Simulation summary

PdPbBr6 in #166 was studied in TASK, where its calculated energy band gap equals 0.7 eV.
Within r²SCAN+D3(BJ)-ATM, PF3 (trifluorophosphine) in #40 (under 1.5 GPa pressure) is found to have a calculated minimum vertical band gap of 6.265 eV.